DFT results

r2SCAN+rVV10 shifted to the HSE06 gap gives C5H3N3OS (space group C2/c) a direct absorption edge (α = 1 μm⁻¹) of 3.57 eV, a calculated blueshift of the absorption onset from the bandgap of 0.24 eV, a direct absorption edge (α = 10 μm⁻¹) of 3.70 eV, an absorption coefficient at 589 nm from direct transitions of 0.00 per μm and a photovoltaic efficiency limit of a 0.5 μm film from direct optical transitions of 0.9 %.